First-principles data

HSE06 run on Ni6BSn2 in Fm-3m, No. 225, (111) facet, thickness t = 13.0 Å (remark: doubtful: it includes the strain energy of another functional's geometry) finished: surface energy per unit area = 1.41 J/m²
HSE06+D3(BJ) run on SiTeS in C2 finished: V/N = 28.0 Å³/atom
HSE06 run on InCuCl4 in I-4, No. 82 finished: calculated ε(lowest unoccupied) − ε(highest occupied) = 2.929 eV
BLYP run on H2Cd2O3, sheet finished: electron affinity χ = 2.52 eV